Simulation summary

Within r²SCAN, an O atom (bonded to 1 Ga and 2 Zn; 3.10 Å from the defect) at an O vacancy (charge +2; the missing O was bonded to 3 Ga; nearest metals Ga at 2.0 Å, Ga at 2.5 Å, Ga at 3.1 Å, Ga at 3.5 Å and Ga at 3.5 Å) in amorphous Ga-Zn mixed oxide with a molar Ga-to-Zn ratio of 2:1 (remark: not checked against measurements; a learned potential made the glass; without the cell's charged background, about 0.2 eV higher per unit of positive charge; with the core hole its sign may differ) is found to have an O 1s XPS binding energy shift (initial-state approximation) referenced to the mean of all O sites in the defect-free film of -0.59 eV and an initial-state chemical shift of the O 1s XPS binding energy from the same atom's defect-free value of -0.06 eV.
Within r²SCAN, an O atom (neighbours Zn at 1.96 Å (which has 4 O), In at 2.06 Å (5 O), In at 2.10 Å (5 O); 2.63 Å from the defect) at an O vacancy (charge 0; the missing O was bonded to 2 Ga and 1 Zn; nearest metals Ga at 1.5 Å, Zn at 1.8 Å, In at 2.5 Å, Ga at 3.0 Å and Zn at 3.2 Å) in amorphous 2:3:1 indium-gallium-zinc oxide (remark: not checked against measurements; a learned potential made the glass; with the core hole its sign may differ) is found to have an O 1s XPS binding energy shift (initial-state approximation) referenced to the mean of all O sites in the defect-free film of -0.74 eV and an initial-state chemical shift of the O 1s XPS binding energy from the same atom's defect-free value of -0.49 eV.
An O atom (bonded to 1 In, 1 Ga and 1 Zn; 3.53 Å from the defect) at an O vacancy with one H 2.7 Å away (charge -1; as H on metal; the missing O was bonded to 1 In and 3 Zn; the metals nearest to the vacant site are In at 1.4 Å, Zn at 2.2 Å, Zn at 2.4 Å, Zn at 3.0 Å and In at 3.2 Å) in amorphous InGaZnO4 was studied in r²SCAN (remark: not checked against measurements; a learned potential made the glass; metals trap two of the electrons, and in HSE06 such forms are almost never as stable as charge +1; includes a lasting rearrangement of the glass; without the cell's charged background, about 0.2 eV higher per unit of positive charge; with the core hole its sign may differ), where its O 1s XPS binding energy shift (initial-state approximation) referenced to the mean of all O sites in the defect-free film equals 0.03 eV and its initial-state chemical shift of the O 1s XPS binding energy from the same atom's defect-free value equals 0.02 eV.
Within r²SCAN, an O atom (bonded to 1 Ga and 3 Zn; 2.83 Å from the defect) at an O vacancy with one H 3.9 Å away (charge -1; as H on metal; the missing O was bonded to 1 Ga and 3 Zn; the metals nearest to the vacant site are Zn at 1.5 Å, Zn at 1.6 Å, Zn at 1.8 Å, Zn at 2.0 Å and Zn at 3.3 Å) in amorphous Ga-Zn mixed oxide with a molar Ga-to-Zn ratio of 1:2 (remark: not checked against measurements; a learned potential made the glass; metals trap two of the electrons, and in HSE06 such forms are almost never as stable as charge +1; without the cell's charged background, about 0.2 eV higher per unit of positive charge; with the core hole its sign may differ) is found to have an O 1s XPS binding energy shift (initial-state approximation) referenced to the mean of all O sites in the defect-free film of 0.26 eV and an initial-state chemical shift of the O 1s XPS binding energy from the same atom's defect-free value of 0.16 eV.
Within r²SCAN, an O atom (bonded to 1 Ga and 2 Zn; 3.66 Å from the defect) at an O vacancy (charge +2; the missing O was bonded to 1 Ga and 3 Zn; nearest metals Ga at 2.1 Å, Zn at 2.2 Å, Zn at 2.3 Å, Zn at 2.4 Å and Zn at 3.7 Å) in amorphous Ga-Zn mixed oxide with a molar Ga-to-Zn ratio of 1:1 (remark: not checked against measurements; a learned potential made the glass; without the cell's charged background, about 0.2 eV higher per unit of positive charge; with the core hole its sign may differ) is found to have an O 1s XPS binding energy shift (initial-state approximation) referenced to the mean of all O sites in the defect-free film of 0.03 eV and an initial-state chemical shift of the O 1s XPS binding energy from the same atom's defect-free value of 0.13 eV.
Within r²SCAN, an O atom (bonded to 1 Ga and 2 Zn; 2.93 Å from the defect) at interstitial H (charge -1; as a hydroxyl; nearest metals In at 2.7 Å, Zn at 2.7 Å, Ga at 2.8 Å, Zn at 2.8 Å and Zn at 3.3 Å) in amorphous 5:1:6 indium-gallium-zinc oxide (remark: not checked against measurements; a learned potential made the glass; it may ionize in a larger cell; metals trap two of the electrons, and in HSE06 such forms are almost never as stable as charge +1; without the cell's charged background, about 0.2 eV higher per unit of positive charge; with the core hole its sign may differ) is found to have an O 1s XPS binding energy shift (initial-state approximation) referenced to the mean of all O sites in the defect-free film of -0.36 eV and an initial-state chemical shift of the O 1s XPS binding energy from the same atom's defect-free value of -0.18 eV.
An O atom (bonded to 3 In and 1 Ga; 2.76 Å from the defect) at an O vacancy with one H 3.5 Å away (charge -1; as H on metal; the missing O was bonded to 3 In and 1 Zn; the metals nearest to the vacant site are In at 1.9 Å, In at 2.2 Å, In at 2.2 Å, In at 2.4 Å and Zn at 2.9 Å) in amorphous 4:2:3 indium-gallium-zinc oxide was studied in r²SCAN (remark: not checked against measurements; a learned potential made the glass; it may ionize in a larger cell; metals trap two of the electrons, and in HSE06 such forms are almost never as stable as charge +1; without the cell's charged background, about 0.2 eV higher per unit of positive charge; with the core hole its sign may differ), where its O 1s XPS binding energy shift (initial-state approximation) referenced to the mean of all O sites in the defect-free film equals 0.35 eV and its initial-state chemical shift of the O 1s XPS binding energy from the same atom's defect-free value equals 0.23 eV.
Within r²SCAN, an O atom (bonded to 1 In and 4 Zn; 3.00 Å from the defect) at interstitial H (charge -1; as H on metal; nearest metals Zn at 1.9 Å, In at 1.9 Å, Zn at 1.9 Å, Zn at 3.2 Å and Zn at 3.2 Å) in amorphous In-Zn mixed oxide with a molar In-to-Zn ratio of 1:2 (remark: not checked against measurements; a learned potential made the glass; usually not the lowest form at this charge; includes a lasting rearrangement of the glass; without the cell's charged background, about 0.2 eV higher per unit of positive charge; with the core hole its sign may differ) is found to have an O 1s XPS binding energy shift (initial-state approximation) referenced to the mean of all O sites in the defect-free film of -0.02 eV and an initial-state chemical shift of the O 1s XPS binding energy from the same atom's defect-free value of -0.13 eV.